Formula & Functional & Eckart tunneling correction factor for the highest transition state at 100 °C & Eckart tunneling correction factor for the highest transition state at 200 °C & Eckart tunneling correction factor for the highest transition state at 300 °C & Eckart tunneling correction factor for the highest transition state at 400 °C \\
\hline
gas-phase reaction Al(C$_{2}$H$_{5}$)$_{2}$(OH) + H$_{2}$O → Al(C$_{2}$H$_{5}$)(OH)$_{2}$ + C$_{2}$H$_{6}$ & ωB97M-V//ωB97X-D3(BJ) & 1 & 1 & 1 & 1 \\